First-principles data

IrNi3Ge2Si2 in Pm | r²SCAN+rVV10 | density of states within about 0.2 eV of the Fermi level 0.269 states/eV per atom
Ti3GeN2 in P63/mmc | GGA-PBEsol | volume 11.4 Å³ per atom
C14 PuOs2, +0.75% shear strain between [1-100] and [11-20] | PET-OMat-S (machine-learned potential) | energy relative to the unstrained cell 0.140 meV/atom | shear stress 0.325 GPa
UOsGa5 in P4/mmm, +3% biaxial strain in the (100) plane | GGA-PBEsol | net moment 0.00 μB per atom
SnInScTe4, nanosheet | GGA-PBEsol | energy of formation -0.55 eV per atom
TiCo in Pm-3m, +2% biaxial strain in the (110) plane | LDA (VWN) | density of states within about 0.2 eV of the Fermi level 1.376 states/eV per atom | mean Fermi velocity 3.193 10⁵ m/s | largest spin moment on one atom 0.000 μB
SnGe2S4Te2 in Cm | rVV10 | density of states within about 0.2 eV of the Fermi level 0.300 states/eV per atom
SnGe4SSe4 in R3m | HSE | calculated band gap 0.59 eV
Ti5Ir in P4/mmm | MS-B86bl | density of states within about 0.2 eV of the Fermi level 1.172 states/eV per atom
MnGe2 in I4/mmm | GGA-PBEsol | longitudinal speed of sound in a polycrystal 5.741 km/s | transverse speed of sound in a polycrystal 3.326 km/s | elastic Debye temperature 462.4 K
La2SbTe in Fd-3m | PET-MAD-S 1.6 (machine-learned potential) | lowest optical phonon at the zone centre (negative if imaginary) 34.51 cm⁻¹
MgLa2O4 in Cmce, on the lattice of MgIn2O4 | LAK | hole mass (harmonic mean over directions) 1.427 m_e